Calculated properties

Within r2SCAN, ZnIn2Te4 (I-4) is found to have a V/N of 34.4 Å3/atom.

CoTiO3 (R-3) was studied in r²SCAN+U, where its density equals 4.96 g/cc and its formation energy with respect to competing phases equals -1 meV per atom. In experiments on it, the density is 4.986 g/cm³ (ilmenite type, 298 K, X-ray diffraction).

Within perturbation theory (PBEsol), SmBiO2S (P3m1) (temperature: 300, carriers: holes, doping: 19) is found to have an AMSET input high-frequency relative permittivity of 7.5.

Within r²SCAN+rVV10, Sr4H4I3Br (P4mm) is found to have a V/N of 24.8 Å3/atom.

Within r2SCAN, CuSiP2 (I-42d) is found to have a V/N of 17.7 Å3/atom.

Within r²SCAN+rVV10, CsRbCu2Se2 (P21/m) is found to have a theoretical E_g of 1.65 eV.

Zr5AlC3H (P3m1) was studied in r2SCAN, where its V/N equals 14.9 Å3/atom.

Within r2SCAN, Bi2Ti3Sb2O12 (R3) is found to have a V/N of 13.1 Å3/atom.

Ca2PtO4 (Cmmm) was studied in Boltzmann equation in PBEsol, where its average lattice thermal conductivity at 300 K from the Boltzmann transport equation (PBEsol) equals 21.15 W/mK.

Y2CdZn2Si (P3m1) was studied in r2SCAN, where its heat of formation equals -0.49 eV/atom.

zircon-type LuVO4 was studied in r2SCAN, where its density equals 6.29 g/cc, its formation energy with respect to competing phases equals -196 meV per atom and its E_coh equals 6.64 eV/atom. Experimentally, it has a density of 6.23 g/cm³ (zircon type).

ThP2 (I4mm) was studied in r2SCAN, where its density equals 7.23 g/cc, its E_coh equals 5.49 eV/atom and its DOS at the Fermi level equals 0.362 per eV per atom.

Within r²SCAN+rVV10, BaIn4Sn4 (I4/mmm) is found to have a heat of formation of -0.22 eV/atom.

Within an optimally tuned hybrid (PBE-based, with a spin-orbit correction), MgWO4 (C2/m) is found to have a theoretical smallest vertical gap minus fundamental gap at the optimally tuned hybrid level of 0.22 eV.

Within r²SCAN, for the best-conducting or the mean polarisation, ScSn2 (I41/amd) is found to have a first plasmon energy E_p (best-conducting or mean polarisation) of 14.55 eV.

LiAgI2 (Pna21) was studied in r²SCAN+rVV10, where its elastic shear modulus equals 4.7 GPa and its E equals 13.2 GPa.